DFT results

Calculations on tetragonal RuSrO3 (space group #140) (-2.4% (100) biaxial strain, out-of-plane dimension fixed) with DFT-PBE yield a net magnetization of 0.3 Bohr magnetons per atom. In experiments on unstrained RuSrO3 (orthorhombic perovskite, Pnma), the saturation moment per atom is 0.28 μB.

With PBE+D3(BJ), we obtain for Zr3VS8 (space group P2/m) a net magnetization of 0.1 Bohr magnetons per atom.

Calculations on Lu2V3Cu9P7 (space group Pm) with DFT-PBE yield a net magnetization of 0.1 Bohr magnetons per atom.

With DFT-PBEsol, we obtain for intermetallic NbCoCu (space group #74) (-1.2% uniaxial strain parallel to [001]) a net magnetization of 0.1 Bohr magnetons per atom.